Simulation summary

## Ba₂ZnAs₂ (010)/AgInO₂ (011̄2) stack
r2SCAN+rVV10 results
ideal work of separation (W_sep): 1.15 J m⁻²
shortest interfacial contact distance: 2.68 Å
interfacial dipole energy: -2.11 eV

## NiGe on CdTe(001)
r2SCAN with HSE06 band edges results
remark: this method failed a lab check: a barrier's change between two contacts on one III–V crystal; this method failed a lab check: a barrier's change between two nitrides or other such compounds on Si or Ge
electron barrier height: 0.54 eV
hole barrier height: 0.70 eV

## Sn₀.₀₉₃₇₅Si₀.₉₀₆₂₅–Ge₀.₁₈₇₅Si₀.₈₁₂₅ heterointerface on a (001) Si₀.₅Ge₀.₅ substrate
HSE06 + spin-orbit coupling results
conduction band offset (Ge0.1875Si0.8125 relative to Sn0.09375Si0.90625): -0.048 eV
valence band offset (Sn0.09375Si0.90625 relative to Ge0.1875Si0.8125): 0.058 eV
calculated band gap of Sn0.09375Si0.90625: 0.839 eV
calculated band gap of Ge0.1875Si0.8125: 0.849 eV

## InGaAs₂ (112) [zincblende (110)]/CaMg₂N₂ (101̄1) stack
r2SCAN+rVV10 results
ideal work of separation (W_sep): 0.61 J m⁻²
shortest interfacial contact distance: 2.02 Å
interfacial dipole energy: 1.61 eV

## platinum contact on beta-phase Ga₂O₃, Pt(110)/β-Ga₂O₃(100), with germanium on the gallium site at the interface, 1.89×10¹⁴/cm²
HSE06 results
remark: a lone dopant may differ; an idealized interface; the same calculation in r2SCAN failed its lab check on Si and Ge
E_seg from bulk β-Ga₂O₃: -1.25 eV
electron Schottky barrier height shift, doped minus undoped: -0.29 eV

## S substituting for C at the Mo(110)/4H-SiC(0001) interface, 1.22×10¹⁴/cm²
HSE06 results
remark: a lone dopant may differ; an idealized interface; the same calculation in r2SCAN failed its lab check on Si and Ge
electron Schottky barrier height shift, doped minus undoped: -0.25 eV

## LaAl0.5Lu0.5O3/PbSnO3 on PbSnO3(001)
a dielectric-dependent hybrid + spin-orbit coupling results
remark: this method failed a lab check: barrier for electrons
conduction band offset (PbSnO₃ relative to LaAl₀.₅Lu₀.₅O₃): -2.900 eV

## 4H-SiC (0001)/TaAl₃ interface
r2SCAN with HSE06 band edges results
remark: this method failed its lab check
electron barrier height: 1.40 eV
hole barrier height: 1.74 eV

## ZnO (101̄0)/Nb₃Ge interface
r2SCAN with HSE06 band edges results
remark: this method failed its lab check
electron barrier height: -0.38 eV
hole barrier height: 2.88 eV

## Ga₀.₉₃₇₅Al₀.₀₆₂₅As–In₀.₀₆₂₅Ga₀.₉₃₇₅As₀.₈₇₅P₀.₁₂₅ heterointerface on a (001) GaAs substrate
HSE06 + spin-orbit coupling results
conduction band offset (In0.0625Ga0.9375As0.875P0.125 relative to Ga0.9375Al0.0625As): -0.050 eV
valence band offset (Ga0.9375Al0.0625As relative to In0.0625Ga0.9375As0.875P0.125): 0.003 eV
calculated band gap of Ga0.9375Al0.0625As: 1.373 eV
calculated band gap of In₀.₀₆₂₅Ga₀.₉₃₇₅As₀.₈₇₅P₀.₁₂₅: 1.327 eV

## Al substituting for Si at the Y₃Si₅(0001)/Si(111) interface, 1.3×10¹⁴/cm²
r²SCAN results
remark: the reference site may not be converged; an idealized interface; this method failed its lab check
interfacial segregation energy (Si bulk reference): -0.91 eV
segregation energy from bulk Y₃Si₅: 0.04 eV
ΔE for impurity transfer (bulk Si → bulk Y₃Si₅): -0.95 eV

## BaCu₂S₂ (001)/BaZnOS (010) interface
r2SCAN+rVV10 with HSE06 band edges results
valence band offset (BaCu₂S₂ relative to BaZnOS): 1.40 eV
conduction band offset (BaCu₂S₂ relative to BaZnOS): 0.05 eV